compound, space group, theory, result
Bi2MgHfO6, P21/c, r2SCAN meta-GGA, one-dimensional rms displacement of Bi atoms at 298 K 0.087 Å; one-dimensional rms displacement of Mg atoms at 298 K 0.077 Å; one-dimensional rms displacement of Hf atoms at 298 K 0.068 Å; one-dimensional rms displacement of O atoms at 298 K 0.092 Å
Ca8N4Pt, F-43m, r2SCAN meta-GGA, one-dimensional rms displacement of Ca atoms at 298 K 0.117 Å; one-dimensional rms displacement of Pt atoms at 298 K 0.161 Å; one-dimensional rms displacement of N atoms at 298 K 0.114 Å
BiKO8W2, C2/c, r2SCAN meta-GGA, one-dimensional rms displacement of K atoms at 298 K 0.141 Å; one-dimensional rms displacement of Bi atoms at 298 K 0.089 Å; one-dimensional rms displacement of W atoms at 298 K 0.072 Å; one-dimensional rms displacement of O atoms at 298 K 0.102 Å
N2WZn, P63/mmc, r2SCAN meta-GGA, one-dimensional rms displacement of Zn atoms at 298 K 0.079 Å; one-dimensional rms displacement of W atoms at 298 K 0.041 Å; one-dimensional rms displacement of N atoms at 298 K 0.060 Å
CaCuTe3V, P21/m, r2SCAN+rVV10, one-dimensional rms displacement of Ca atoms at 298 K 0.126 Å; one-dimensional rms displacement of Cu atoms at 298 K 0.146 Å; one-dimensional rms displacement of V atoms at 298 K 0.112 Å; one-dimensional rms displacement of Te atoms at 298 K 0.109 Å
AlO5ScSr2, Cmc21, r2SCAN meta-GGA, one-dimensional rms displacement of Sr atoms at 298 K 0.082 Å; one-dimensional rms displacement of Sc atoms at 298 K 0.070 Å; one-dimensional rms displacement of Al atoms at 298 K 0.071 Å; one-dimensional rms displacement of O atoms at 298 K 0.080 Å
Mg2P3Sr2, C2/m, r2SCAN meta-GGA, one-dimensional rms displacement of Sr atoms at 298 K 0.094 Å; one-dimensional rms displacement of Mg atoms at 298 K 0.094 Å; one-dimensional rms displacement of P atoms at 298 K 0.089 Å
RbCd(NO2)3, R3, r2SCAN meta-GGA, one-dimensional rms displacement of Rb atoms at 298 K 0.157 Å; one-dimensional rms displacement of Cd atoms at 298 K 0.113 Å; one-dimensional rms displacement of N atoms at 298 K 0.132 Å; one-dimensional rms displacement of O atoms at 298 K 0.160 Å
Br3Ru, P63/mcm, r2SCAN+rVV10, one-dimensional rms displacement of Ru atoms at 298 K 0.116 Å; one-dimensional rms displacement of Br atoms at 298 K 0.136 Å
Na2MoBr6, R-3, r2SCAN+U+rVV10, one-dimensional rms displacement of Na atoms at 298 K 0.200 Å; one-dimensional rms displacement of Mo atoms at 298 K 0.135 Å; one-dimensional rms displacement of Br atoms at 298 K 0.163 Å
Sc2GeSe, R-3m, r2SCAN meta-GGA, one-dimensional rms displacement of Sc atoms at 298 K 0.079 Å; one-dimensional rms displacement of Ge atoms at 298 K 0.073 Å; one-dimensional rms displacement of Se atoms at 298 K 0.076 Å
Cu4K2Se9Y4, C2/m, r2SCAN meta-GGA, one-dimensional rms displacement of K atoms at 298 K 0.144 Å; one-dimensional rms displacement of Y atoms at 298 K 0.092 Å; one-dimensional rms displacement of Cu atoms at 298 K 0.128 Å; one-dimensional rms displacement of Se atoms at 298 K 0.095 Å
half-Heusler IrSbTi, -, r2SCAN meta-GGA, one-dimensional rms displacement of Ti atoms at 298 K 0.064 Å; one-dimensional rms displacement of Ir atoms at 298 K 0.061 Å; one-dimensional rms displacement of Sb atoms at 298 K 0.062 Å
Se8Sn3Te, R-3m, r2SCAN+rVV10, one-dimensional rms displacement of Sn atoms at 298 K 0.115 Å; one-dimensional rms displacement of Te atoms at 298 K 0.112 Å; one-dimensional rms displacement of Se atoms at 298 K 0.116 Å
ilmenite NaO3Sb, R-3, r2SCAN meta-GGA, one-dimensional rms displacement of Na atoms at 298 K 0.108 Å; one-dimensional rms displacement of Sb atoms at 298 K 0.069 Å; one-dimensional rms displacement of O atoms at 298 K 0.087 Å
ordered TiGe0.5Si1.5, Pmmn, r2SCAN meta-GGA, one-dimensional rms displacement of Ti atoms at 298 K 0.059 Å; one-dimensional rms displacement of Ge atoms at 298 K 0.068 Å; one-dimensional rms displacement of Si atoms at 298 K 0.070 Å
Cr2MgO6, Amm2, r2SCAN+U, one-dimensional rms displacement of Mg atoms at 298 K 0.122 Å; one-dimensional rms displacement of Cr atoms at 298 K 0.121 Å; one-dimensional rms displacement of O atoms at 298 K 0.150 Å
ZrW2, Fd-3m, r2SCAN meta-GGA, one-dimensional rms displacement of Zr atoms at 298 K 0.060 Å; one-dimensional rms displacement of W atoms at 298 K 0.052 Å
Cl6MnRb2, Fm-3m, r2SCAN+U+rVV10, one-dimensional rms displacement of Rb atoms at 298 K 0.152 Å; one-dimensional rms displacement of Mn atoms at 298 K 0.117 Å; one-dimensional rms displacement of Cl atoms at 298 K 0.147 Å
GeMgNiO4, Imma, r2SCAN+U, one-dimensional rms displacement of Mg atoms at 298 K 0.066 Å; one-dimensional rms displacement of Ni atoms at 298 K 0.061 Å; one-dimensional rms displacement of Ge atoms at 298 K 0.054 Å; one-dimensional rms displacement of O atoms at 298 K 0.067 Å
CoMn2O6, C2/m, r2SCAN+U+rVV10, one-dimensional rms displacement of Co atoms at 298 K 0.067 Å; one-dimensional rms displacement of Mn atoms at 298 K 0.069 Å; one-dimensional rms displacement of O atoms at 298 K 0.077 Å
Zn3MnTe4, P-43m, r2SCAN+rVV10, one-dimensional rms displacement of Zn atoms at 298 K 0.127 Å; one-dimensional rms displacement of Mn atoms at 298 K 0.125 Å; one-dimensional rms displacement of Te atoms at 298 K 0.110 Å
Cu2P2Zr, P-3m1, r2SCAN meta-GGA, one-dimensional rms displacement of Zr atoms at 298 K 0.070 Å; one-dimensional rms displacement of Cu atoms at 298 K 0.089 Å; one-dimensional rms displacement of P atoms at 298 K 0.070 Å
Ba6H26Mg7, Immm, r2SCAN meta-GGA, one-dimensional rms displacement of Ba atoms at 298 K 0.103 Å; one-dimensional rms displacement of Mg atoms at 298 K 0.101 Å; one-dimensional rms displacement of H atoms at 298 K 0.167 Å